Computed values

r2SCAN run on SrLaGa3O7 (No. 35) finished: maximum longitudinal piezoelectric stress coefficient = 0.36 C/m², piezoelectric coefficient d33 maximized over crystal orientation = 5.0 pC/N, maximum shear piezoelectric charge constant = 12.8 pC/N, magnitude of the hydrostatic piezoelectric strain constant = 1.3 pC/N, longitudinal piezoelectric g constant maximised over direction = 42.8 mV m/N, largest squared electromechanical coupling coefficient for thickness vibration = 0.6 %
r2SCAN run on BaSO3 (No. 6) (remark: signs depend on the cell's orientation) finished: SHG coefficient d11 = -1.39 pm/V, SHG coefficient d12 = 0.98 pm/V, SHG coefficient d13 = -0.59 pm/V, SHG coefficient d31 = 0.23 pm/V, SHG coefficient d32 = -0.19 pm/V, SHG coefficient d33 = -0.02 pm/V